amorphous In-Ga-Zn-O (In:Ga:Zn = 2:1:2), In atom (bonded to 4 O; to 5 O without the defect; 2.59 Å from the defect) at interstitial H (charge -1; as a hydroxyl; nearest metals In at 2.6 Å, In at 2.7 Å, Ga at 2.7 Å, In at 2.8 Å and In at 3.0 Å)
functional: HSE06 on r2SCAN geometries
remark: such values missed their lab check, which had only other elements; a learned potential made the glass; it may ionize in a larger cell; metals trap two of the electrons, and in HSE06 such forms are almost never as stable as charge +1; includes a lasting rearrangement of the glass; the sign means little, as η is near 1
quadrupole coupling constant C_Q of ¹¹⁵In: -167 MHz